DFT results

At the r2SCAN level, CaP$_{2}$N$_{4}$ [Ama2] shows a B$_{0}$ of 149 GPa.
At the r2SCAN+rVV10 level, Cs$_{2}$LiSbF$_{6}$ [P4/nmm] shows a B$_{0}$ of 33 GPa.
At the PBE level, CeTa3N5 [Cmcm] shows a B$_{0}$ of 236 GPa.
According to r2SCAN, α-TiO has a B$_{0}$ of 213 GPa.
In the lab, BC5 (cubic, diamond-like) shows a bulk modulus of 335 GPa. According to PBE, diamond-like BC$_{5}$ [P3m1] has a B$_{0}$ of 376 GPa.
At the PBE level, GdTi$_{2}$B$_{6}$ [Pmma] shows a B$_{0}$ of 206 GPa.
At the r2SCAN level, ScAu2Si2 [I4/mmm] shows a B$_{0}$ of 130 GPa.
At the r2SCAN level, LiCr$_{2}$B$_{3}$ [P6$_{3}$/mmc] shows a B$_{0}$ of 225 GPa.
According to r2SCAN, NiSi$_{3}$P$_{4}$ [I$\bar{4}$2m] has a B$_{0}$ of 116 GPa.
At the PBE level, Cr$_{5}$MnB$_{4}$ [P4/m] shows a B$_{0}$ of 284 GPa.
According to r2SCAN+rVV10, Cu2CdSnTe4 [I-42m] has a B$_{0}$ of 52 GPa.
According to r2SCAN+rVV10, Cd$_{3}$Sb$_{2}$ [P$\bar{1}$] has a B$_{0}$ of 35 GPa.
At the r2SCAN+U level, distorted infinite-layer CaFeO$_{2}$ shows a B$_{0}$ of 113 GPa.
At the r2SCAN level, SrCaCu$_{4}$O$_{4}$ [I$\bar{4}$m2] (spin polarization neglected) shows a B$_{0}$ of 86 GPa.
At the PBE level, CuBe$_{3}$ [P6$_{3}$/mmc] shows a B$_{0}$ of 135 GPa.
According to PBE, NaOCN [P3$_{1}$] has a B$_{0}$ of 14 GPa.
At the r2SCAN level, KGdTe$_{4}$ [P4/nbm] shows a B$_{0}$ of 28 GPa.
According to r2SCAN, ZrAl4C4 [P-3m1] has a B$_{0}$ of 185 GPa.
According to PBE, orthorhombic Mn2B [Fddd] has a B$_{0}$ of 258 GPa.
According to r2SCAN, Ti3Mo [Immm] has a B$_{0}$ of 135 GPa.
At the r2SCAN level, MgV$_{2}$O$_{6}$ [C2/c] shows a B$_{0}$ of 60 GPa.
According to r2SCAN, GdNb3Mo2H4 [P4/mmm] has a B$_{0}$ of 173 GPa.
At the r2SCAN+rVV10 level, antifluorite Rb$_{2}$Se shows a B$_{0}$ of 16 GPa.
According to r2SCAN, Ba3W2O9 [R-3c] has a B$_{0}$ of 77 GPa.